DFT results

When an O atom (of a hydroxyl; neighbours Ga at 1.92 Å (which has 4 O), In at 2.21 Å (6 O), Zn at 2.29 Å (5 O); H at 0.982 Å; 0.98 Å from the defect) at interstitial H (charge +1; as a hydroxyl; nearest metals Zn at 2.2 Å, Ga at 2.3 Å, In at 2.4 Å, In at 2.6 Å and Zn at 2.7 Å) in amorphous InGaZnO4 is calculated with LAK ΔSCF on r2SCAN geometries (remark: a learned potential made the glass; without the cell's charged background, about 0.2 eV higher per unit of positive charge), the ΔBE(O 1s) relative to the O mean in the defect-free film is 2.06 eV.